| Compound | Space group | System | Functional | Remark | Result |
|---|---|---|---|---|---|
| gas-phase dissociation Ge(OH)(Me-amd)⁺ → Ge(OH)⁺ + Me-amd | - | Me-amd: N,N'-dimethylacetamidinato | ωB97M-V//ωB97X-D3(BJ) | not checked against measurements | dissociation energy at 0 K 2.86 eV |
| N occupying the oxygen site in a-InGaZnO4 | - | O site originally coordinated by two Ga at 1.85 and 1.86 Å and one Zn at 2.11 Å | HSE | a learned potential made the glass; not checked against measurements, and a related check on crystals missed; the RPA puts such levels lower in energy; one site in one model; includes a lasting rearrangement of the glass | transition level below conduction band (+1/-1) 0.74 eV |
| Mo_2 cluster adsorbed on a freestanding MoS2 monolayer with a top-side S vacancy concentration of 1/16 | - | lowest-energy structure found, unreacted with the surface | rev-vdW-DF2 | the same calculation in r2SCAN+rVV10 missed its lab check; rests on an intact structure that is metastable against reacting with the surface; the flat form isn't level | energy per atom relative to the bulk metal 2.33 eV; binding energy per atom against free atoms (positive if bound) 4.43 eV |
| amorphous Ga-Zn oxide (Ga:Zn = 1:5) | - | Zn atom (neighbours O at 1.96, 2.01 and 2.06 Å; nearest metal Zn at 2.77 Å; 3.25 Å from the defect) with the most spin in its sphere at an O vacancy holding one H (charge 0; as H on metal; the missing O was bonded to 4 Zn; nearest metals Zn at 1.8 Å, Zn at 1.8 Å, Zn at 2.2 Å, Zn at 2.7 Å and Zn at 3.3 Å) | HSE06 on r²SCAN geometries | a learned potential made the glass; it may ionize in a larger cell; this form is never the stable one in HSE06 | net s spin on the atom (in its PAW sphere) 0.092 electrons; net p spin on the atom (in its PAW sphere) 0.062 electrons; net d spin on the atom (in its PAW sphere) 0.004 electrons |
| Ba5Sn3 | I4/mcm, tetragonal | cell and coordinates from the r²SCAN meta-GGA | HSE | its Fermi surface is small, so slight doping could change this greatly | product ρλ of resistivity and mean free path (constant mean free path, along a) 247 ×10⁻¹⁶ Ω m²; product ρλ of resistivity and mean free path (constant mean free path, along c) 578 ×10⁻¹⁶ Ω m²; product ρλ of resistivity and mean free path (constant mean free path, from the conductivity's mean over directions) 305 ×10⁻¹⁶ Ω m² |
| amorphous multicomponent oxide with In, Ga and Zn cations in a mole ratio of 2:2:1 | - | Ga atom (bonded to 4 O; to 5 O without the defect; 3.73 Å from the defect) at interstitial H (charge -1; as H on metal; nearest metals Ga at 1.6 Å, Ga at 2.4 Å, Zn at 2.5 Å, Zn at 3.0 Å and In at 3.5 Å) | r²SCAN | not checked against measurements; a learned potential made the glass; usually not the lowest form at this charge; includes a lasting rearrangement of the glass; without the cell's charged background, about 0.2 eV higher per unit of positive charge; with the core hole its sign may differ | initial-state Ga 1s binding-energy shift (relative to its element's mean in the defect-free film) -0.40 eV; initial-state Ga 1s binding-energy shift (relative to the same atom without the defect) -0.21 eV |
| Si(100)-(2×1), with one H on each dimer atom | - | etch step (*Si)2(*SiH)SiH + H2O(g) + H2O(g) → (*Si)(*SiH)SiH(OH) + *SiH + H2O(g) (H2O breaking the Si-Si back bond, with a second H2O as the proton's relay), 1.18 nm² cell | transition-state theory on HSE06-D3(BJ)//r²SCAN+rVV10 | r2SCAN+rVV10 missed its lab check on barriers | log10 of the rate constant of crossing the barrier in s⁻¹ (from the adsorbed state, 25 °C) -15.8; log10 of the rate constant of crossing the barrier in s⁻¹ (from the adsorbed state, 250 °C) -4.7; log10 of the rate constant of crossing the barrier in s⁻¹ (from the adsorbed state, 600 °C) 1.1 |
| hydrogenated amorphous silicon carbonitride (SiCN:H) with 39% H (modelled as Si36N22C28H54) | - | reaction Si-H + HF → Si-F + H2 of one molecule with one Si-H bond, at one 1.49 Å bond picked for a low transition state, with the attacked Si bonded to 1 H, 2 N and 1 C, and the leaving H to 1 Si | rev-vdW-DF2 on r²SCAN+rVV10 geometries | the same calculation in r2SCAN+rVV10 missed its lab check on reaction energies; the glass is a bond-switching model | reaction energy (from the free gas and the empty glass, with the by-product removed to the gas, negative if favourable) -1.51 eV |
| gaseous GeH3(iBu) | - | name: isobutylgermane | r²SCAN-D4//ωB97X-D3(BJ) | not checked against measurements | vertical ionization energy 9.93 eV; adiabatic ionization energy 9.01 eV |
| 3C-SiC | F-43m, cubic | La_{Si} defect, q = -1, defect density 1×10²⁰ cm⁻³, without phonon-carrier scattering | r²SCAN + T-matrix and Boltzmann transport | this method missed its lab check on dopants that give free carriers; may not be converged in the phonon mesh | lattice thermal conductivity at 300 K (with only the defect's mass change) 197 W/(m K) |
| free pair of neutral cadmium and rhenium atoms | - | different orbitals for different spins, lowest state found | scalar-relativistic r²SCAN | - | net number of unpaired spins (1.8 Å apart) 3; net number of unpaired spins (2 Å apart) 5; net number of unpaired spins (2.2 Å apart) 5; net number of unpaired spins (2.4 Å apart) 5; net number of unpaired spins (2.6 Å apart) 5; net number of unpaired spins (2.8 Å apart) 5 |
| amorphous multicomponent oxide with In, Ga and Zn cations in a mole ratio of 2:1:1 | - | Zn atom (bonded to 4 O; 3.58 Å from the defect) at an O vacancy (charge +2; the missing O was bonded to 1 In and 2 Ga; nearest metals Ga at 2.3 Å, In at 2.5 Å, Ga at 2.6 Å, In at 3.1 Å and In at 3.6 Å) | LAK on r²SCAN geometries | such values missed their lab check; a learned potential made the glass | quadrupole coupling C_Q of ⁶⁷Zn 33.5 MHz |
| wurtzite AlN with 8.33% In on the cation sublattice | - | no applied stress, one quasirandom Al44In4N48 supercell, single-domain homogeneous reversal by way of the h-BN-type structure | GGA-PBEsol | the same calculation in r2SCAN+rVV10 missed its lab check; real films switch at far lower fields | intrinsic coercive field from the path's steepest slope (forward) 29.7 MV/cm; intrinsic coercive field from the path's steepest slope (backward) 30.0 MV/cm |
| baddeleyite-type HfO2 | - | Ti_{i} defect, charge +1, spin 1/2, about Ci symmetry, nucleus: O with 1 Ti at 2.05 Å and 3 Hf at 2.08 to 2.19 Å, 2.05 Å from the atom with the most spin, mean of 2 alike | r²SCAN on HSE06 geometries | in a test radical the isotropic part was over 25% off the all-electron value | isotropic ¹⁷O hyperfine coupling a -0.10 MHz; axial ¹⁷O hyperfine coupling b (A∥ = a + 2b) -1.84 MHz |
| Al at the Σ11 (113)[1-10] symmetric tilt grain boundary in fcc Cu | - | 1.18 solute atoms per nm² | RPBE | the same calculation in r2SCAN missed its lab check | segregation energy from its most stable site in bulk Cu (negative if bound) (most stable site) -0.06 eV |
| hafnon (HfSiO4) | - | V_{O}–V_{Si}, charge -1, spin 1/2, about C1 symmetry, nucleus: Hf with 8 O at 2.05 to 2.27 Å, 2.05 Å from the atom with the most spin | DD-PBE0 on HSE06 geometries | this charge is never the stable one; the isotropic part lacks core polarization | isotropic ¹⁷⁷Hf hyperfine coupling a -8.85 MHz; axial ¹⁷⁷Hf hyperfine coupling b (A∥ = a + 2b) 2.67 MHz |
| amorphous gallium zinc oxide with an atomic Ga:Zn ratio of 1:1 | - | O atom (bonded to 2 Ga and 1 Zn; 2.93 Å from the defect) at an O vacancy (charge 0; the missing O was bonded to 2 Ga and 2 Zn; nearest metals Ga at 1.4 Å, Ga at 1.6 Å, Zn at 2.3 Å, Zn at 2.8 Å and Zn at 2.9 Å) | r²SCAN | such values missed their lab check; a learned potential made the glass | quadrupole coupling C_Q of ¹⁷O 5.68 MHz; field-gradient asymmetry η 0.48 |
| amorphous Al2O3 with 7.2 F/nm² | - | reaction Al* + 3 F* + Hacac(g) → Al vacancy + AlF2(acac)(g) + HF(g) at a top Al atom (originally bonded to 2 O and 2 F), 1.11 nm² supercell | r²SCAN+rVV10 | this method missed its lab check on which materials etch; one patch of a glass that a learned potential made; the surface is metastable, as it has a lower form | overall reaction energy per atom removed 2.13 eV |
| the gas-phase ligand exchange Ga(CH3)3 + AlI3 → Ga(CH3)2I + Al(CH3)I2 | - | - | CCSD(T)//ωB97X-D3(BJ) | not checked against measurements | reaction enthalpy at 298 K -23.8 kJ/mol |
| the reaction N2H4* + F* → NH2NH* + HF* on Ir(211) | - | - | RPBE//rev-vdW-DF2 | not checked against measurements | reaction energy (each species adsorbed separately) 0.34 eV |
| amorphous In-Ga-Zn oxide (In:Ga:Zn = 2:1:2) | - | O atom (neighbours Zn at 1.98 Å (which has 4 O), In at 2.04 Å (4 O), In at 2.16 Å (5 O), Zn at 2.17 Å (5 O)), defect-free, quenched sample 1, rearranged to a lower form, 1 eV broadening, energy scale calibrated to ZnO's measured peak | r²SCAN with half a core hole | not checked against measurements; a learned potential made the glass | peak cross-section of the O K-edge absorption (1st of 2 peaks) 0.87 Mb; peak cross-section of the O K-edge absorption (2nd of 2 peaks) 1.13 Mb |
| gas-phase dissociation SiPh(OMe)⁻ → Si(OMe) + Ph⁻ | - | - | ωB97M-V//ωB97X-D3(BJ) | not checked against measurements | dissociation energy at 0 K 3.07 eV |
| monoclinic ZrO2 | - | As_{Zr} defect, charge state -1 | GGA-PBEsol | - | distance from As to O (the 7th nearest O) 2.65 Å; stretching force constant between As and O (the 7th nearest O) -1.0 eV/Å² |
| monoclinic (P21/c) ZrO2 with Ca on 6.25% of the cation sites and compensating vacancies on 3.12% of the O sites | - | clamped to the polar phase's (001) plane at -2% biaxial strain, in its own lowest orientation, one quasi-random Zr30Ca2O62 cell | GGA-PBEsol | not checked against measurements | mean static permittivity (at fixed strain) 19.2; static permittivity normal to the film (at fixed strain, with its long axis along the film's normal and its twofold axis in the film's plane) 16.9; mean optical permittivity 5.16; lowest principal static permittivity (at fixed strain) 16.8; middle principal static permittivity (at fixed strain) 19.8; highest principal static permittivity (at fixed strain) 21.0 |